With LAK on r2SCAN geometries, we obtain for a Zn atom (neighbours O at 1.89, 1.89 and 1.94 Å; nearest metal Zn at 2.94 Å; 2.18 Å from the defect) at an O vacancy (charge +1; the missing O was bonded to 1 In, 1 Ga and 1 Zn; nearest metals Ga at 2.0 Å, Zn at 2.2 Å, In at 2.3 Å, In at 2.9 Å and Zn at 3.2 Å) in amorphous In-Ga-Zn oxide (In:Ga:Zn = 2:1:3) (remark: a learned potential made the glass; this form is never the stable one in HSE06) a l = 0 component of the spin population in the atom's PAW augmentation sphere of 0.002 electrons, a p-orbital spin population in the atom's PAW sphere of 0.010 electrons and a d-orbital spin population in the atom's PAW sphere of 0.011 electrons. With LAK on r2SCAN geometries, we obtain for an O atom (neighbours Ga at 1.82 Å (which has 3 O), Ga at 1.85 Å (4 O), Zn at 1.95 Å (4 O); 3.03 Å from the defect) at an O vacancy (charge +1; the missing O was bonded to 2 In and 2 Ga; nearest metals Ga at 1.9 Å, In at 2.3 Å, Ga at 2.5 Å, In at 2.8 Å and In at 3.6 Å) in amorphous In-Ga-Zn-O (In:Ga:Zn = 2:3:1) (remark: a learned potential made the glass; it may ionize in a larger cell; this form is never the stable one in HSE06) a l = 0 component of the spin population in the atom's PAW augmentation sphere of 0.004 electrons and a p-orbital spin population in the atom's PAW sphere of 0.040 electrons. Calculations on a Ga atom (neighbours O at 1.83, 1.90, 2.06 and 2.10 Å; nearest metal Ga at 2.76 Å; 1.48 Å from the defect) with the most spin in its sphere at an O vacancy (charge +1; the missing O was bonded to 3 Ga; nearest metals Ga at 1.5 Å, Ga at 1.9 Å, Ga at 2.2 Å, Ga at 3.2 Å and Ga at 3.6 Å) in amorphous gallium zinc oxide with an atomic Ga:Zn ratio of 5:1 with HSE06 on r2SCAN geometries (remark: a learned potential made the glass; this form is never the stable one in HSE06) yield a l = 0 component of the spin population in the atom's PAW augmentation sphere of 0.080 electrons, a p-orbital spin population in the atom's PAW sphere of 0.071 electrons and a d-orbital spin population in the atom's PAW sphere of 0.012 electrons. Calculations on an In atom (neighbours O at 2.05, 2.06, 2.06 and 2.07 Å; H at 1.98 Å; nearest metal Zn at 2.98 Å; 1.98 Å from the defect) at interstitial H (charge 0; as H on metal; nearest metals Zn at 1.6 Å, In at 2.0 Å, Zn at 2.5 Å, Zn at 2.7 Å and Ga at 3.0 Å) in amorphous-phase InGaZnO4 with LAK on r2SCAN geometries (remark: a learned potential made the glass; the structure isn't a minimum in HSE06; this form is never the stable one in HSE06) yield a l = 0 component of the spin population in the atom's PAW augmentation sphere of -0.007 electrons, a p-orbital spin population in the atom's PAW sphere of -0.005 electrons and a d-orbital spin population in the atom's PAW sphere of 0.019 electrons. With DFT-r2SCAN, we obtain for an O atom (neighbours Ga at 1.84 Å (which has 3 O), Ga at 1.94 Å (5 O), Ga at 2.04 Å (5 O); 3.88 Å from the defect) at an O vacancy holding one H (charge 0; as H on metal; the missing O was bonded to 3 In and 1 Ga; nearest metals Ga at 1.8 Å, In at 2.2 Å, In at 2.4 Å, In at 2.8 Å and Ga at 3.0 Å) in amorphous indium gallium oxide with an atomic In:Ga ratio of 1:2 (remark: a learned potential made the glass; this form is never the stable one in HSE06) a l = 0 component of the spin population in the atom's PAW augmentation sphere of 0.007 electrons and a p-orbital spin population in the atom's PAW sphere of 0.083 electrons. With LAK on r2SCAN geometries, we obtain for an In atom (neighbours O at 2.07, 2.13, 2.14 and 2.26 Å; nearest metal Ga at 2.93 Å; 1.91 Å from the defect) at an O vacancy (charge +1; the missing O was bonded to 2 In and 1 Ga; nearest metals Ga at 1.7 Å, In at 1.9 Å, In at 2.7 Å, Ga at 3.1 Å and Ga at 3.3 Å) in amorphous In-Ga oxide (In:Ga = 1:1) (remark: a learned potential made the glass; this form is never the stable one in HSE06) a l = 0 component of the spin population in the atom's PAW augmentation sphere of 0.054 electrons, a p-orbital spin population in the atom's PAW sphere of 0.057 electrons and a d-orbital spin population in the atom's PAW sphere of 0.011 electrons. With LAK on r2SCAN geometries, we obtain for a Ga atom (neighbours O at 1.84, 1.84 and 1.87 Å; nearest metal Zn at 2.79 Å; 1.93 Å from the defect) with the most spin in its sphere at an O vacancy holding one H (charge 0; as H on metal; the missing O was bonded to 2 Ga and 1 Zn; nearest metals Zn at 1.4 Å, Ga at 1.9 Å, Ga at 2.3 Å, Zn at 3.1 Å and Zn at 3.7 Å) in amorphous In-Ga-Zn-O (In:Ga:Zn = 1:3:2) (remark: a learned potential made the glass; this form is never the stable one in HSE06) a l = 0 component of the spin population in the atom's PAW augmentation sphere of 0.074 electrons, a p-orbital spin population in the atom's PAW sphere of 0.105 electrons and a d-orbital spin population in the atom's PAW sphere of 0.007 electrons. With HSE06 on r2SCAN geometries, we obtain for an O atom (neighbours Ga at 1.84 Å (which has 4 O), Zn at 1.92 Å (4 O), In at 2.06 Å (5 O); 2.42 Å from the defect) at interstitial H (charge 0; as H on metal; nearest metals Zn at 1.8 Å, Ga at 2.5 Å, Ga at 2.9 Å, Ga at 3.0 Å and Ga at 3.1 Å) in amorphous In-Ga-Zn-O (In:Ga:Zn = 1:2:1) (remark: a learned potential made the glass; this form is never the stable one in HSE06) a l = 0 component of the spin population in the atom's PAW augmentation sphere of 0.005 electrons and a p-orbital spin population in the atom's PAW sphere of 0.054 electrons. With DFT-r2SCAN, we obtain for an In atom (neighbours O at 2.11, 2.15, 2.26, 2.31 and 2.38 Å; nearest metal Zn at 2.92 Å; 5.19 Å from the defect) with the most spin in its sphere at an O vacancy holding one H (charge 0; as H on metal; the missing O was bonded to 2 In and 2 Zn; nearest metals In at 2.0 Å, Zn at 2.1 Å, In at 2.2 Å, Zn at 2.3 Å and Zn at 3.0 Å) in amorphous indium zinc oxide with an atomic In:Zn ratio of 1:1 (remark: a learned potential made the glass; it may ionize in a larger cell; this form is never the stable one in HSE06) a l = 0 component of the spin population in the atom's PAW augmentation sphere of 0.063 electrons, a p-orbital spin population in the atom's PAW sphere of 0.057 electrons and a d-orbital spin population in the atom's PAW sphere of 0.012 electrons. Calculations on an O atom (neighbours Ga at 1.82 Å (which has 3 O), Zn at 1.87 Å (4 O), Zn at 1.95 Å (4 O); 3.23 Å from the defect) at an O vacancy holding one H (charge 0; as H on metal; the missing O was bonded to 1 Ga and 3 Zn; nearest metals Zn at 1.8 Å, Ga at 1.8 Å, Zn at 2.9 Å, Zn at 3.4 Å and Zn at 3.4 Å) in amorphous In-Ga-Zn oxide (In:Ga:Zn = 1:1:2) with LAK on r2SCAN geometries (remark: a learned potential made the glass; this form is never the stable one in HSE06) yield a l = 0 component of the spin population in the atom's PAW augmentation sphere of 0.006 electrons and a p-orbital spin population in the atom's PAW sphere of 0.091 electrons. Calculations on a Zn atom (neighbours O at 1.90, 1.96, 2.00 and 2.22 Å; nearest metal Zn at 3.02 Å; 2.61 Å from the defect) at interstitial H (charge 0; as H on metal; nearest metals Ga at 1.8 Å, Zn at 2.6 Å, Zn at 2.7 Å, Ga at 2.7 Å and In at 3.1 Å) in amorphous In-Ga-Zn-O (In:Ga:Zn = 5:1:6) with HSE06 on r2SCAN geometries (remark: a learned potential made the glass; this form is never the stable one in HSE06) yield a l = 0 component of the spin population in the atom's PAW augmentation sphere of -0.003 electrons, a p-orbital spin population in the atom's PAW sphere of -0.003 electrons and a d-orbital spin population in the atom's PAW sphere of 0.000 electrons. Calculations on a Ga atom (neighbours O at 1.78, 1.88, 1.91 and 1.94 Å; nearest metal Ga at 2.79 Å; 1.91 Å from the defect) at an O vacancy (charge +1; the missing O was bonded to 3 Ga; nearest metals Ga at 1.8 Å, Ga at 1.8 Å, Ga at 1.9 Å, Ga at 3.4 Å and Ga at 3.5 Å) in amorphous-phase Ga2O3 with DFT-r2SCAN (remark: a learned potential made the glass; this form is never the stable one in HSE06) yield a l = 0 component of the spin population in the atom's PAW augmentation sphere of 0.001 electrons, a p-orbital spin population in the atom's PAW sphere of 0.005 electrons and a d-orbital spin population in the atom's PAW sphere of 0.008 electrons. With LAK on r2SCAN geometries, we obtain for an O atom (neighbours Zn at 1.89 Å (which has 2 O), Zn at 1.97 Å (4 O), Zn at 1.99 Å (4 O), Zn at 2.03 Å (4 O); 3.07 Å from the defect) at an O vacancy holding one H (charge 0; as H on metal; the missing O was bonded to 1 Ga and 3 Zn; nearest metals Zn at 1.8 Å, Ga at 1.9 Å, Zn at 2.2 Å, Zn at 2.7 Å and Zn at 3.5 Å) in amorphous In-Ga-Zn-O (In:Ga:Zn = 1:3:6) (remark: a learned potential made the glass; it may ionize in a larger cell; this form is never the stable one in HSE06) a l = 0 component of the spin population in the atom's PAW augmentation sphere of 0.006 electrons and a p-orbital spin population in the atom's PAW sphere of 0.053 electrons. Calculations on a Ga atom (neighbours O at 1.88, 1.89, 1.94 and 2.30 Å; H at 1.66 Å; nearest metal Zn at 2.96 Å; 1.66 Å from the defect) at an O vacancy holding one H (charge 0; as H on metal; the missing O was bonded to 2 Ga and 1 Zn; nearest metals Zn at 1.9 Å, Ga at 2.0 Å, Ga at 2.0 Å, Zn at 2.5 Å and Ga at 3.3 Å) in amorphous gallium zinc oxide with an atomic Ga:Zn ratio of 1:2 with DFT-r2SCAN (remark: a learned potential made the glass; it may ionize in a larger cell; this form is never the stable one in HSE06) yield a l = 0 component of the spin population in the atom's PAW augmentation sphere of 0.021 electrons, a p-orbital spin population in the atom's PAW sphere of 0.019 electrons and a d-orbital spin population in the atom's PAW sphere of 0.002 electrons. With HSE06 on r2SCAN geometries, we obtain for an In atom (neighbours O at 2.06, 2.11, 2.18, 2.26, 2.31 and 2.57 Å; nearest metal In at 3.08 Å; 4.98 Å from the defect) at an O vacancy (charge +1; the missing O was bonded to 1 In and 2 Ga; nearest metals Ga at 1.7 Å, Ga at 2.2 Å, In at 2.2 Å, In at 3.2 Å and Ga at 3.2 Å) in amorphous indium gallium oxide with an atomic In:Ga ratio of 3:1 (remark: a learned potential made the glass; this form is never the stable one in HSE06) a l = 0 component of the spin population in the atom's PAW augmentation sphere of 0.004 electrons, a p-orbital spin population in the atom's PAW sphere of 0.002 electrons and a d-orbital spin population in the atom's PAW sphere of 0.000 electrons. With LAK on r2SCAN geometries, we obtain for an H atom (neighbours Zn at 1.67 Å (which has 2 O), Zn at 1.77 Å (4 O); nearest O at 2.30 and 2.66 Å) at an O vacancy holding two H (charge +1; as two H on metals; the missing O was bonded to 4 Zn; nearest metals Zn at 1.7 Å, Zn at 2.0 Å, Zn at 2.5 Å, Zn at 3.2 Å and Zn at 3.5 Å) in amorphous indium zinc oxide with an atomic In:Zn ratio of 1:3 (remark: a learned potential made the glass; the structure isn't a minimum in HSE06; this form is never the stable one in HSE06) a l = 0 component of the spin population in the atom's PAW augmentation sphere of 0.091 electrons.